Simulation summary

When WMn2Al (Fm-3m) is calculated with GGA-PBE, the calculated density is 10.41 g/cm3, the mean nearest-neighbour (NN) spacing is 2.552 Å, the a-axis length is 5.893 Å and the ⟨d⟩ from the Mn site to its 8 NNs is 2.552 Å.
We ran Stillinger-Weber (force field) on ordered Hg0.5Zn0.5Te (#156) (-1.5% biaxial strain in the (0001) plane) and found that its volume per atom is 30.4 Å³ per atom.